Simulation summary

According to SevenNet-0 (machine-learned potential), intermetallic Cu5NiSn2 in Pmm2, No. 25 (+1.6% uniaxial strain along [010]) has a strain energy of 0.807 meV atom⁻¹ and a uniaxial stress (+ tensile, − compressive) of 1.113 GPa.
According to MACE-MPA-0 (machine-learned potential), MgZnO2 (magnesium zinc oxide) in R-3m, No. 166 (-1% uniaxial strain along [0001]) has a strain energy of 0.807 meV atom⁻¹ and a uniaxial stress (+ tensile, − compressive) of -2.595 GPa.
According to PET-OMat-S (machine-learned potential), intermetallic Cu7Ni in Fm-3m, No. 225 (-1.6% biaxial strain in the (001) plane) has a strain energy of 2.963 meV atom⁻¹ and a mean biaxial stress (tension positive) of -2.637 GPa.
According to Tersoff (force field), GeSi6 in R3m, No. 160 (+4.5% shear strain between [11-20] and [1-100]) has a strain energy of 7.464 meV atom⁻¹ and a shearing stress (τ) of 2.604 GPa.
According to PET-OMAD-S (machine-learned potential), Hf4ZrN5 (hafnium zirconium nitride) in R-3m, No. 166 (+3% biaxial strain in the (010) plane) has a strain energy of 29.37 meV atom⁻¹ and a mean biaxial stress (tension positive) of 13.02 GPa.
At the PET-MAD-S 1.6 (machine-learned potential) level, BaTiTe3 in P63/mmc (-1% biaxial strain in the (0001) plane) shows a strain energy of 1.571 meV atom⁻¹ and a mean biaxial stress (tension positive) of -0.805 GPa.
At the rigid-ion Morse (force field) level, Mg2ZrO4 (magnesium zirconium oxide) in Imma, No. 74 (+2% uniaxial strain along [010]) shows a strain energy of 3.300 meV atom⁻¹ and a uniaxial stress (+ tensile, − compressive) of 4.397 GPa.
At the PET-OMat-S (machine-learned potential) level, intermetallic BaCu3Ga4 in P4/mmm, No. 123 (+1.5% biaxial strain in the (001) plane) shows a strain energy of 1.903 meV atom⁻¹ and a mean biaxial stress (tension positive) of 1.096 GPa.
At the DFT (r2SCAN) level, YAlO3 in R32 (+1% biaxial strain in the (0001) plane) shows a strain energy of 2.397 meV atom⁻¹ and a mean biaxial stress (tension positive) of 3.594 GPa.
At the MACE-MPA-0 (machine-learned potential) level, WMoCo6 in P-6m2 (+2% uniaxial strain along [11-20], other dimensions held) shows a strain energy of 6.243 meV atom⁻¹ and a uniaxial stress (+ tensile, − compressive) of 8.357 GPa.
At the TPSS level, In3AlN4 in Cm (+1.5% biaxial strain in the (001) plane) shows a strain energy of 4.007 meV atom⁻¹ and a mean biaxial stress (tension positive) of 3.195 GPa.
According to PBE+D3(BJ), S (sulfur) in P3_121, No. 152 (+2.25% biaxial strain in the (0001) plane, other dimensions held) has a strain energy of 1.016 meV atom⁻¹ and a mean biaxial stress (tension positive) of 0.371 GPa.
At the MACE-MPA-0 (machine-learned potential) level, C14 Mn2Ti (-2.4% biaxial strain in the (0001) plane) shows a strain energy of 14.05 meV atom⁻¹ and a mean biaxial stress (tension positive) of -7.788 GPa.
According to DFT (PBE), Sn2GeSi5 in Cm, No. 8 (-2% uniaxial strain along [100]) has a strain energy of 3.356 meV atom⁻¹ and a uniaxial stress (+ tensile, − compressive) of -2.207 GPa.
According to DFT (PBEsol), Cd5S2SeTe2 in R3m, No. 160 (+2% biaxial strain in the (0001) plane) has a strain energy of 5.199 meV atom⁻¹ and a mean biaxial stress (tension positive) of 1.561 GPa.
At the PET-OMat-S (machine-learned potential) level, intermetallic ThCoGa4 in Cmcm, No. 63 (-3% uniaxial strain along [001]) shows a strain energy of 5.504 meV atom⁻¹ and a uniaxial stress (+ tensile, − compressive) of -3.297 GPa.
At the SevenNet-l3i5 (machine-learned potential) level, Sc4InN5 in C2/m (-1% biaxial strain in the (001) plane) shows a strain energy of 2.921 meV atom⁻¹ and a mean biaxial stress (tension positive) of -4.041 GPa.
At the PET-OMat-S (machine-learned potential) level, ZnO (zinc oxide) in F-43m, No. 216 (-1.5% biaxial strain in the (111) plane) shows a strain energy of 3.959 meV atom⁻¹ and a mean biaxial stress (tension positive) of -3.473 GPa.
At the PET-OMAD-S (machine-learned potential) level, CdHgSe2 (cadmium mercury selenide) in R3m, No. 160 (-2% biaxial strain in the (0001) plane) shows a strain energy of 5.742 meV atom⁻¹ and a mean biaxial stress (tension positive) of -1.635 GPa.
According to DFT (PBE), a 2D sheet of HfSTe (+2.25% biaxial strain in its plane) has a strain energy of 11.97 meV atom⁻¹ and an avg. in-plane σ2D (tension > 0) of 2.098 N/m.
At the PBE+D3(BJ) level, PtBi2 (platinum dibismuthide) in I4/mmm, No. 139 (+2% biaxial strain in the (001) plane) (remark: doubtful) shows a strain energy of 6.416 meV atom⁻¹.
According to PET-OMat-S (machine-learned potential), SnSi7 (tin silicide) in Pm, No. 6 (+1% biaxial strain in the (001) plane, other dimensions held) has a strain energy of 2.600 meV atom⁻¹ and a mean biaxial stress (tension positive) of 1.856 GPa.
At the DFT (PBEsol) level, Ge2Bi2Te5 in Cm, No. 8 (-2.4% biaxial strain in the (001) plane) shows a strain energy of 11.99 meV atom⁻¹ and a mean biaxial stress (tension positive) of -2.648 GPa.
At the PET-MAD-S 1.6+D3(BJ) (machine-learned potential) level, InAl2N3 (indium aluminum nitride) in P6_3mc, No. 186 (+3.38% shear strain between [1-100] and [0001]) shows a strain energy of 3.283 meV atom⁻¹ and a shearing stress (τ) of 2.589 GPa.
At the MACE-MPA-0+D3(BJ) (machine-learned potential) level, LiBaF3 in Pm-3m (+1.5% shear strain between [110] and [001]) shows a strain energy of 0.453 meV atom⁻¹ and a shearing stress (τ) of 0.750 GPa.
According to PET-MAD-S 1.6 (machine-learned potential), Au5Bi in R32 (+1.6% uniaxial strain along [1-100]) has a strain energy of 0.413 meV atom⁻¹ and a uniaxial stress (+ tensile, − compressive) of 0.374 GPa.
According to DFT (r2SCAN), Na2MoO4 in Fd-3m (+0.5% uniaxial strain along [001]) has a strain energy of 0.099 meV atom⁻¹ and a uniaxial stress (+ tensile, − compressive) of 0.472 GPa.
At the PET-OMAD-S (machine-learned potential) level, inverse spinel magnesium gallate in Imma, No. 74 (+1.5% uniaxial strain along [001]) shows a strain energy of 1.356 meV atom⁻¹ and a uniaxial stress (+ tensile, − compressive) of 2.778 GPa.
At the GFN1-xTB (tight binding) level, AgI in Fm-3m (-0.8% biaxial strain in the (001) plane) shows a strain energy of 1.270 meV atom⁻¹ and a mean biaxial stress (tension positive) of -0.917 GPa.
According to SevenNet-0 (machine-learned potential), LuSc3Ga2Al2O12 in R3 (+2.4% uniaxial strain along [0001]) has a strain energy of 3.534 meV atom⁻¹ and a uniaxial stress (+ tensile, − compressive) of 4.466 GPa.
According to DFT (LDA), SiGe in Ama2, No. 40 (+1.5% shear strain between [001] and [010]) has a strain energy of 1.074 meV atom⁻¹ and a shearing stress (τ) of 1.113 GPa.
According to DFT (PBEsol), Ga6As3PSb2 in P1, No. 1 (+1.5% biaxial strain in the (001) plane) has a strain energy of 4.454 meV atom⁻¹ and a mean biaxial stress (tension positive) of 2.013 GPa.